Simulation summary

transition-state theory on optB88-vdW//r2SCAN+rVV10 (no better than guessing on published processes) predicts that the initial uptake of dichlorobis(cyclopentadienyl)hafnium with no inhibitor on bare Cu(111) versus β-Si3N4(0001) with 6.0 OH and 6.0 NH per nm² (precursor at 10 Pa) (remark: r2SCAN+rVV10 missed its lab check on sticking probabilities; first steps on ideal surfaces, not a film's selectivity; the limits are for a further step that takes 1 s or no time; the slab has a lower form; this approach missed its lab check on selectivity; uptake on Cu(111) may be too high; uptake on hydroxylated Si3N4 may be too low) has a log₁₀ of uptake rate on Cu(111) over hydroxylated Si3N4 (lower limit, 150 °C) of -5.1, a log₁₀ of uptake rate on Cu(111) over hydroxylated Si3N4 (lower limit, 250 °C) of -6.4, a log₁₀ of uptake rate on Cu(111) over hydroxylated Si3N4 (lower limit, 350 °C) of -5.5, an upper end of the estimated range of log10 of the Cu(111) versus hydroxylated Si3N4 uptake-rate ratio at 150 °C of 2.2, an upper end of the estimated range of log10 of the Cu(111) versus hydroxylated Si3N4 uptake-rate ratio at 250 °C of 1.7 and an upper end of the estimated range of log10 of the Cu(111) versus hydroxylated Si3N4 uptake-rate ratio at 350 °C of 1.4.